* KCuTeBr6 (C2): r2SCAN+rVV10 energy of formation -0.71 eV per atom
* SrInSnBi (Pmmm): r2SCAN+rVV10 energy of formation -0.47 eV per atom
* Sc₂MgTiC (P4/mmm): DFT (r2SCAN) energy of formation -0.37 eV per atom
* Li₂S₂ (P4₂/mnm): DFT (r2SCAN) energy of formation -1.08 eV per atom
* AuIn6Bi2 (P2/m): r2SCAN+rVV10 energy of formation -0.04 eV per atom
* Er₃Os₄Ge₁₃ (Pm3̄n): DFT (r2SCAN) energy of formation -0.33 eV per atom
* La₄IrAu (P2₁/m): DFT (r2SCAN) energy of formation -0.63 eV per atom
* LiTlPuCl₆ (P3̄1c): r2SCAN+U energy of formation -1.87 eV per atom
* C₁₀H₂₈N₃₂O₈ (P1̄): r2SCAN+rVV10 energy of formation -0.16 eV per atom
* La₂Mn₂C₂N (C2/m): DFT (r2SCAN) energy of formation -0.50 eV per atom
* W₂MoTe₂Se₄ (P3m1): r2SCAN+rVV10 energy of formation -0.45 eV per atom
* Ac₂Ni₂Br (R3̄m): r2SCAN+rVV10 energy of formation -0.85 eV per atom
* Ba8SbP3Br4 (R-3m): r2SCAN+rVV10 energy of formation -1.82 eV per atom
* Pd₂Si (I4/mmm): DFT (r2SCAN) energy of formation -0.62 eV per atom [measured: Pd2Si (P-62m): formation enthalpy -240 kJ/mol (298 K)]
* KGdNiO₃ (Cmcm): r2SCAN+U energy of formation -2.21 eV per atom
* K₃Nb(O₂)₄ (I4̄2m): DFT (r2SCAN) energy of formation -1.54 eV per atom
* YSc₄Al₂ (R3̄m): DFT (r2SCAN) energy of formation -0.27 eV per atom
* LiCuMnO₄ (Imma): r2SCAN+U energy of formation -1.56 eV per atom
* MnGa₂TeO₈ (Cmmm): r2SCAN+U energy of formation -1.76 eV per atom
* Tl₂ThI₄Br₂ (C2/m): r2SCAN+rVV10 energy of formation -1.23 eV per atom
* MgNb2Ni9 (P4/mmm): DFT (r2SCAN) energy of formation -0.21 eV per atom
* Y3ScAu2 (Pmc21): DFT (r2SCAN) energy of formation -0.67 eV per atom
* ScZnGa (P6̄m2): DFT (r2SCAN) energy of formation -0.57 eV per atom
* YNiIn (P6̄2m): DFT (r2SCAN) energy of formation -0.55 eV per atom